* RhOF in P2$_{1}$: r²SCAN conduction-band effective mass 2.40 m₀
* Cd$_{4}$CrPaO$_{8}$ in R3m: r²SCAN+U conduction-band effective mass 0.45 m₀
* Mg2CdSe3 in Cc: r²SCAN+rVV10 conduction-band effective mass 0.20 m₀
* C$_{3}$H$_{4}$F$_{3}$NO in P2$_{1}$/c: r²SCAN+rVV10 conduction-band effective mass 5.80 m₀
* BSeF in C2/m: r²SCAN+rVV10 conduction-band effective mass 0.41 m₀
* LaOF in Pnma: r²SCAN conduction-band effective mass 4.30 m₀
* C24H38N6O4P2PdS4 in P-1: r²SCAN+rVV10 conduction-band effective mass 8.00 m₀
* Cs$_{3}$La$_{2}$CeTe$_{6}$ in C2/m: r²SCAN+rVV10 conduction-band effective mass 18.00 m₀
* KLiTiTe$_{3}$ in P2$_{1}$/m: r²SCAN+rVV10 conduction-band effective mass 1.00 m₀
* Na$_{2}$TlBr$_{5}$ in Cmcm: r²SCAN+rVV10 conduction-band effective mass 0.42 m₀
* ordered Cs$_{1.5}$Rb$_{0.5}$MgBr$_{4}$ in P$\bar{3}$m1: r²SCAN+rVV10 conduction-band effective mass 0.39 m₀
* Pb2ZnO2Br2 in C2/m: r²SCAN+rVV10 conduction-band effective mass 0.44 m₀
* ordered K$_{0.5}$Na$_{0.5}$AlBr$_{4}$ in R$\bar{3}$: r²SCAN+rVV10 conduction-band effective mass 0.36 m₀
* K2Sb2Se3S in P1: r²SCAN+rVV10 conduction-band effective mass 0.45 m₀
* InTaO$_{4}$ in C2/m: r²SCAN conduction-band effective mass 0.73 m₀
* CdH10C8O12 in P-1: r²SCAN+rVV10 conduction-band effective mass 3.30 m₀
* Ba$_{2}$TiO$_{3}$(TeO$_{3}$) in R3: r²SCAN conduction-band effective mass 1.90 m₀
* CaCuSF in P4/nmm: r²SCAN conduction-band effective mass 0.40 m₀
* CsCu$_{2}$I$_{3}$ in Cmcm: r²SCAN+rVV10 conduction-band effective mass 0.33 m₀
* Rb$_{3}$SrCd$_{2}$Br$_{9}$ in P$\bar{3}$m1: r²SCAN+rVV10 conduction-band effective mass 0.31 m₀
* MnV$_{2}$S$_{4}$ in C2/m: r²SCAN conduction-band effective mass 1.50 m₀
* Cs3Ca2PaO6 in C2/m: r²SCAN conduction-band effective mass 0.64 m₀
* BaRu$_{2}$O$_{8}$ in C2/m: HSE conduction-band effective mass 2.90 m₀
* NaCl·H2O in Pmma: r²SCAN+rVV10 conduction-band effective mass 0.46 m₀
* Ag$_{2}$In$_{2}$SiS$_{6}$ in Cc: r²SCAN conduction-band effective mass 0.26 m₀
* YFeTeO6 in P-31c: r²SCAN+U conduction-band effective mass 18.00 m₀
* KScSe4 in P4/nbm: r²SCAN+rVV10 conduction-band effective mass 0.66 m₀
* AgBiMoO$_{5}$ in C2/c: r²SCAN conduction-band effective mass 0.99 m₀
* ordered Cd$_{0.8}$Zn$_{0.2}$Se in R3m: r²SCAN+rVV10 conduction-band effective mass 0.11 m₀
* Tl$_{2}$Te$_{3}$ in Cc: r²SCAN+rVV10 conduction-band effective mass 0.62 m₀
* C$_{10}$H$_{17}$BN$_{4}$O$_{5}$ in P2$_{1}$: r²SCAN+rVV10 conduction-band effective mass 18.00 m₀
* KPbGaF6 in P312: r²SCAN conduction-band effective mass 1.20 m₀